First-principles data

1. InTeH (space group P1, #1): HSE06+D3(BJ) calculated max. energy gap near EF 2.057 eV, calculated electronic gap between occupied and empty levels 2.057 eV
2. SrPbSn2O6 (space group Imm2), neutral O vacancy (site 2 of 3), 30-atom cell: DD-r2SCANH calculated max. energy gap near EF 2.288 eV, calculated electronic gap between occupied and empty levels 2.288 eV